DFT results

Ga₅N₂PAs₂ (R3m, no. 160) was studied in DFT (PBEsol), where its volume equals 17.4 Å³/atom. Within hybrid DFT (HSE06), Hf3ZrNi4Ga2Sb2 (C2) is found to have a mean separation ⟨d⟩ between antimony and its 4 closest neighbors of 2.572 angstrom.